Compound	Space group	Functional	Remark	Result
Ag2CdSiSe2Te2	C2	GGA-PBEsol	-	hole mass (harmonic mean over directions) 0.333 m_e; shear modulus (Hill average) 14.92 GPa; Young's modulus (Hill average) 40.62 GPa; highest zone-centre vibration of the computed cell 384.8 cm⁻¹; Poisson's ratio (Hill average) 0.361; longitudinal speed of sound in a polycrystal 3.442 km/s
lithium gallium diselenide	P-4m2	r²SCAN	-	formation energy -1.04 eV/atom
KBaV2O6	Fm-3m	GGA-PBEsol	-	density of states within about 0.2 eV of the Fermi level 0.215 states/eV per atom; shear modulus (Hill average) 126.2 GPa; Young's modulus (Hill average) 310.8 GPa; elastic constant C11 344.6 GPa; elastic constant C12 117.3 GPa; elastic constant C44 135.2 GPa
ZnSbS3	C2/m	HSE06+D3(BJ)	doubtful: it relaxed to a cell whose proportions differ from the given one's by over 8%	lowest optical phonon at the zone centre (negative if imaginary) 32.52 cm⁻¹